crystal, symmetry, method, formation energy per atom [eV per atom]
La₃RhZn, C2/m, r²SCAN, -0.46
MgSc₂Se₃, Immm, r²SCAN, -1.64
Ta₄FeSi, P4/mcc, r²SCAN, -0.31
LaPd₂GeP, I4mm, r²SCAN, -1.00
Mg₁₂Zn₆Ga, R3̄, r²SCAN, -0.02
Y₃Zn₃Al₂, Cmcm, r²SCAN, -0.47
Rb2VBr4Cl2, I4/mmm, r²SCAN+U+rVV10, -1.53
Ir2InSi2, I4/mmm, r²SCAN, -0.56
SmSeCl, Pmmn, r²SCAN+rVV10, -2.39
BaAu₄Ge₂, C2/m, r²SCAN, -0.36
SbP₂O₆, Cmcm, r²SCAN, -1.94
ordered Cs₀.₅Na₁.₅U₂MoO₁₀, P1̄, r²SCAN, -2.81
Sc₂GaSi, Amm2, r²SCAN, -0.79
Cs₂SnSb, Pmc2₁, r²SCAN+rVV10, -0.57
Rb₂CoO₃, Cmce, r²SCAN+U, -1.40
Ba₂Hg(BO₃)₂, C2/m, r²SCAN, -2.49